First-principles data

Q: What does r2SCAN shifted to the HSE06 gap give for CrVS3 (space group R-3)?
A: The calculated optical absorption onset relative to E_g is 0.00 eV, the direct-transition absorption onset at α = 10 × 10⁴ cm⁻¹ is 1.63 eV, the α at 589 nm (direct transitions only) is 20 per μm and the maximum theoretical PV efficiency for a 0.5-micrometer-thick absorber (direct absorption only) is 31.7 %.

Task: estimate the r2SCAN shifted to the HSE06 gap result for Ba3CaRu2O9 (space group P63/mmc).
Answer: calculated optical absorption onset relative to E_g 0.08 eV, direct-transition absorption onset at α = 10 × 10⁴ cm⁻¹ 3.01 eV, α at 589 nm (direct transitions only) 0.00 per μm and maximum theoretical PV efficiency for a 0.5-micrometer-thick absorber (direct absorption only) 6.8 %

Task: estimate the r2SCAN shifted to the HSE06 gap result for LiBC (space group P63/mmc).
Answer: calculated optical absorption onset relative to E_g 0.33 eV, direct-transition absorption onset at α = 10 × 10⁴ cm⁻¹ 1.96 eV, α at 589 nm (direct transitions only) 46 per μm and maximum theoretical PV efficiency for a 0.5-micrometer-thick absorber (direct absorption only) 19.1 %

Task: estimate the r2SCAN+rVV10 shifted to the HSE06 gap result for stannite Cu2CdSiTe4 (space group I-42m).
Answer: calculated optical absorption onset relative to E_g 0.07 eV, direct-transition absorption onset at α = 10 × 10⁴ cm⁻¹ 2.11 eV, α at 589 nm (direct transitions only) 10 per μm and maximum theoretical PV efficiency for a 0.5-micrometer-thick absorber (direct absorption only) 30.6 %

Task: estimate the r2SCAN shifted to the HSE06 gap result for LaZn3As3 (space group R-3).
Answer: calculated optical absorption onset relative to E_g 0.68 eV, direct-transition absorption onset at α = 10 × 10⁴ cm⁻¹ 2.16 eV, α at 589 nm (direct transitions only) 9.2 per μm and maximum theoretical PV efficiency for a 0.5-micrometer-thick absorber (direct absorption only) 17.2 %

Task: estimate the r2SCAN+rVV10 shifted to the HSE06 gap result for MgCd3Te4 (space group Amm2).
Answer: calculated optical absorption onset relative to E_g 0.04 eV, direct-transition absorption onset at α = 10 × 10⁴ cm⁻¹ 3.02 eV, α at 589 nm (direct transitions only) 2.7 per μm and maximum theoretical PV efficiency for a 0.5-micrometer-thick absorber (direct absorption only) 22.9 %

Task: estimate the r2SCAN+rVV10 shifted to the HSE06 gap result for Ba2Zn2Sb2O (space group P63/mmc).
Answer: calculated optical absorption onset relative to E_g 0.34 eV, direct-transition absorption onset at α = 10 × 10⁴ cm⁻¹ 2.25 eV, α at 589 nm (direct transitions only) 7.0 per μm and maximum theoretical PV efficiency for a 0.5-micrometer-thick absorber (direct absorption only) 22.6 %

Q: What does r2SCAN+rVV10 shifted to the HSE06 gap give for Cs2TlAs (space group Amm2)?
A: The calculated optical absorption onset relative to E_g is 0.02 eV, the direct-transition absorption onset at α = 10 × 10⁴ cm⁻¹ is 1.40 eV, the α at 589 nm (direct transitions only) is 21 per μm and the maximum theoretical PV efficiency for a 0.5-micrometer-thick absorber (direct absorption only) is 22.4 %.

Task: estimate the r2SCAN shifted to the HSE06 gap result for NpNF (space group Pmmn).
Answer: calculated optical absorption onset relative to E_g 0.08 eV, direct-transition absorption onset at α = 10 × 10⁴ cm⁻¹ 1.92 eV, α at 589 nm (direct transitions only) 31 per μm and maximum theoretical PV efficiency for a 0.5-micrometer-thick absorber (direct absorption only) 24.5 %

Q: What does r2SCAN shifted to the HSE06 gap give for V2FeRuAs2 (space group Pm)?
A: The calculated optical absorption onset relative to E_g is 0.66 eV, the direct-transition absorption onset at α = 10 × 10⁴ cm⁻¹ is 2.10 eV, the α at 589 nm (direct transitions only) is 11 per μm and the maximum theoretical PV efficiency for a 0.5-micrometer-thick absorber (direct absorption only) is 18.3 %.

Task: estimate the r2SCAN+rVV10 shifted to the HSE06 gap result for TlIBr4 (space group C2/c).
Answer: calculated optical absorption onset relative to E_g 0.24 eV, direct-transition absorption onset at α = 10 × 10⁴ cm⁻¹ 2.24 eV, α at 589 nm (direct transitions only) 3.9 per μm and maximum theoretical PV efficiency for a 0.5-micrometer-thick absorber (direct absorption only) 20.4 %

Task: estimate the r2SCAN shifted to the HSE06 gap+SOC result for rhombohedral bismuth triiodide.
Answer: calculated optical absorption onset relative to E_g 0.04 eV, direct-transition absorption onset at α = 10 × 10⁴ cm⁻¹ 2.04 eV, α at 589 nm (direct transitions only) 12 per μm and maximum theoretical PV efficiency for a 0.5-micrometer-thick absorber (direct absorption only) 24.4 %

Q: What does r2SCAN+rVV10 shifted to the HSE06 gap give for InPuSn2Br8 (space group P2/m)?
A: The calculated optical absorption onset relative to E_g is 0.46 eV, the direct-transition absorption onset at α = 10 × 10⁴ cm⁻¹ is 3.91 eV, the α at 589 nm (direct transitions only) is 0.036 per μm and the maximum theoretical PV efficiency for a 0.5-micrometer-thick absorber (direct absorption only) is 9.9 %.

Task: estimate the r2SCAN shifted to the HSE06 gap result for Rb3CmF8 (space group I4/mmm).
Answer: calculated optical absorption onset relative to E_g 0.04 eV, direct-transition absorption onset at α = 10 × 10⁴ cm⁻¹ 1.76 eV, α at 589 nm (direct transitions only) 5.9 per μm and maximum theoretical PV efficiency for a 0.5-micrometer-thick absorber (direct absorption only) 24.9 %

Task: estimate the r2SCAN+U shifted to the HSE06 gap result for CrSnO4 (space group P2_1/c).
Answer: calculated optical absorption onset relative to E_g 0.00 eV, direct-transition absorption onset at α = 10 × 10⁴ cm⁻¹ 1.82 eV, α at 589 nm (direct transitions only) 21 per μm and maximum theoretical PV efficiency for a 0.5-micrometer-thick absorber (direct absorption only) 28.7 %

Task: estimate the r2SCAN+rVV10 shifted to the HSE06 gap result for platinum tetrafluoride (space group Cmce).
Answer: calculated optical absorption onset relative to E_g 0.37 eV, direct-transition absorption onset at α = 10 × 10⁴ cm⁻¹ 2.48 eV, α at 589 nm (direct transitions only) 0.051 per μm and maximum theoretical PV efficiency for a 0.5-micrometer-thick absorber (direct absorption only) 14.0 %